Simulation summary

Calculations on the complex formed by Hf-site Ta and Hf-site Sr in monoclinic hafnium(IV) oxide (charge -2, spin 1/2, about C1 symmetry, nucleus: O with 1 Ta at 2.04 Å and 2 Hf at 2.06 to 2.12 Å, 2.04 Å from the atom with the most spin) with PBEsol on HSE06 geometries (remark: the sign means little, as η is near 1) yield a ¹⁷O quadrupolar coupling constant CQ of 1.53 MHz.

With r2SCAN on HSE06 geometries, we obtain for the complex formed by interstitial Li and Si-site Zr in quartz (silicon(IV) oxide) [P3221, #154] (charge 0, spin 1/2, about C2 symmetry, nucleus: O with 1 Si at 1.59 Å and 1 Zr at 1.95 Å, 1.95 Å from the atom with the most spin, mean of 2 alike) a ¹⁷O quadrupolar coupling constant CQ of -2.28 MHz and an integrated spin magnetization in the atom's Voronoi volume of 0.032 electrons.

Calculations on the complex formed by a vacant O site and Hf-site Ti in tetragonal hafnium(IV) silicate [I41/amd, #141] (charge +1, spin 1/2, about Cs symmetry, nucleus: O with 1 Si at 1.62 Å, 1 Ti at 2.02 Å and 1 Hf at 2.20 Å, 2.02 Å from the atom with the most spin) with hybrid DFT (HSE06) (remark: the sign means little, as η is near 1) yield a ¹⁷O quadrupolar coupling constant CQ of -2.66 MHz and an electric field gradient asymmetry parameter of 0.95.

Calculations on Cu on Ge's site in rutile GeO2 [P42/mnm] (charge 0, spin 3/2, about Cs symmetry, nucleus: O with 2 Ge at 1.84 to 1.86 Å and 1 Cu at 1.90 Å, 1.9 Å from the atom with the most spin) with r2SCAN on HSE06 geometries yield a ¹⁷O quadrupolar coupling constant CQ of 7.60 MHz and an integrated spin magnetization in the atom's Voronoi volume of 0.164 electrons.

Calculations on Zr-site Mn in monoclinic zirconium(IV) oxide (charge -2, spin 5/2, about C1 symmetry, nucleus: O with 2 Zr at 1.98 to 2.01 Å and 1 Mn at 2.24 Å, 2.24 Å from the atom with the most spin) with r2SCAN on HSE06 geometries yield a ¹⁷O quadrupolar coupling constant CQ of 0.58 MHz and an integrated spin magnetization in the atom's Voronoi volume of 0.045 electrons.

Calculations on Y-site Bi in cubic yttrium sesquioxide [Ia-3, #206] (charge +1, spin 1/2, on the Y site with 6 O at a mean 2.28 Å, about S6 symmetry, nucleus: O with 4 Y at 2.24 to 2.33 Å, 4.7 Å from the atom with the most spin, mean of 6 alike) with r2SCAN on HSE06 geometries (remark: this charge is never the stable one) yield a ¹⁷O quadrupolar coupling constant CQ of -0.90 MHz and an integrated spin magnetization in the atom's Voronoi volume of 0.006 electrons.

Calculations on Fe on Ga's site next to N on O's site in beta-Ga2O3 [C2/m] (charge +1, spin 5/2, on the Ga site with 6 O at a mean 2.00 Å and the O site with 3 Ga at a mean 1.87 Å, about Cs symmetry, nucleus: O with 2 Ga at 1.83 to 1.95 Å and 1 Fe at 1.94 Å, 1.94 Å from the atom with the most spin, mean of 2 alike) with r2SCAN on HSE06 geometries yield a ¹⁷O quadrupolar coupling constant CQ of 3.75 MHz and an integrated spin magnetization in the atom's Voronoi volume of 0.166 electrons.

With r2SCAN on HSE06 geometries, we obtain for N on O's site next to N on O's site in MgO [Fm-3m] (charge +3, spin 1/2, about C2v symmetry, nucleus: O with 6 Mg at 2.08 to 2.20 Å, 3.03 Å from the atom with the most spin, mean of 4 alike) a ¹⁷O quadrupolar coupling constant CQ of 0.68 MHz and an integrated spin magnetization in the atom's Voronoi volume of 0.007 electrons.

Calculations on N on O's site next to a vacancy of Al in θ-Al2O3 [C2/m] (charge +3, spin 1/2, on the Al site with 4 O at a mean 1.77 Å and the O site with 3 Al at a mean 1.83 Å, about Cs symmetry, nucleus: O with 3 Al at 1.78 to 1.86 Å, 3.75 Å from the atom with the most spin) with r2SCAN on HSE06 geometries yield a ¹⁷O quadrupolar coupling constant CQ of 3.48 MHz and an integrated spin magnetization in the atom's Voronoi volume of 0.011 electrons.

With r2SCAN on HSE06 geometries, we obtain for Ti-site Co in tetragonal strontium titanium trioxide [I4/mcm, #140] (charge 0, spin 1/2, about C1 symmetry, nucleus: O with 1 Co at 1.83 Å, 1 Ti at 2.13 Å and 4 Sr at 2.63 to 2.79 Å, 1.83 Å from the atom with the most spin) (remark: some of the distortion may be the host's own) a ¹⁷O quadrupolar coupling constant CQ of -7.23 MHz and an integrated spin magnetization in the atom's Voronoi volume of 0.082 electrons.

With PBEsol on HSE06 geometries, we obtain for the complex formed by interstitial F and In-site Zn in bixbyite diindium trioxide (charge -1, spin 1/2, on the In site with 6 O at a mean 2.18 Å, about C1 symmetry, nucleus: O with 3 In at 2.11 to 2.17 Å and 1 Zn at 2.28 Å, 2.63 Å from the atom with the most spin) (remark: the sign means little, as η is near 1) a ¹⁷O quadrupolar coupling constant CQ of -0.18 MHz.

Calculations on Ga-site Rh in monoclinic indium gallium zinc oxide [P2/m, #10] (Ga and Zn ordered in rows, charge 0, spin 1, about Cs symmetry, nucleus: O with 1 Ga at 1.87 Å, 2 Zn at 1.97 to 2.25 Å and 1 Rh at 2.05 Å, 2.05 Å from the atom with the most spin, mean of 2 alike) with r2SCAN on HSE06 geometries yield a ¹⁷O quadrupolar coupling constant CQ of 5.31 MHz and an integrated spin magnetization in the atom's Voronoi volume of 0.151 electrons.